Computed values

| formula | symmetry | case | experiment | method | result |
|---|---|---|---|---|---|
| La2NiSnO6 | No. 123 | - | - | PET-OMat-S (machine-learned potential) | lowest zone-centre optic mode frequency (negative when imaginary) -96.64 cm^-1 |
| LiBaBi | No. 189 | +2% strain along [0001], no Poisson relaxation | - | PBE+D3(BJ) | calculated electronic band gap 0.56 eV |
| W2Se3Te | P21/m | - | - | optB88-vdW | harmonic average of the effective mass of holes over crystal directions 0.934 mₑ |
| Ti3CN2 | Immm | - | - | PBE | cell parameter a 3.023 Å; length of lattice vector b 4.269 Å; c lattice constant 9.092 Å; D_calc 5.197 g/cc; average nearest-neighbor distance ⟨d_NN⟩ 2.129 Å; minimum distance from Ti to its nearest neighbors 2.124 Å |
| VIrSi2 | No. 26 | -1% equibiaxial strain in (001) | - | r2SCAN | cell parameter a 3.847 Å; length of lattice vector b 4.494 Å; c lattice constant 6.152 Å; D_calc 9.346 g/cc; average nearest-neighbor distance ⟨d_NN⟩ 2.329 Å; minimum distance from Si to its nearest neighbors 2.327 Å |
| Co21Ga2B6 | No. 225 | - | - | PBE | maximum site-projected spin moment 1.670 μB |
| cubic perovskite barium ruthenate | - | constrained to the SrRuO3 lattice | - | PBE | near-Fermi-level density of states (DOS, window half-width ≈ 0.2 eV) 0.546 states/eV per atom; spin polarization ratio near the Fermi energy -0.33 %; maximum site-projected spin moment 0.830 μB |
| ReVS4 | No. 187 | - | - | r2SCAN | calculated electronic band gap 0.00 eV |
| Sr2HfTiO6 | Amm2 | -1.5% biaxial strain in the (100) plane | - | PBE | cell parameter a 8.067 Å; length of lattice vector b 5.689 Å; c lattice constant 5.757 Å; D_calc 6.255 g/cc; average nearest-neighbor distance ⟨d_NN⟩ 2.083 Å; minimum distance from Sr to its nearest neighbors 2.670 Å |
| ordered W0.5Mo0.5O3 | No. 103 | +1.5% axial strain in the [001] direction | - | PBEsol | volume 13.6 Å^3/atom |
| CaAl2SnO6 | No. 155 | - | - | PBEsol | electron effective mass 0.29 mₑ |
| rocksalt lanthanum monotelluride | - | - | a = 6.429 Å (NaCl type), density = 6.68 g/cm³ (cubic, theoretical density) | PBEsol | cell parameter a 6.390 Å; D_calc 6.784 g/cc; average nearest-neighbor distance ⟨d_NN⟩ 3.195 Å |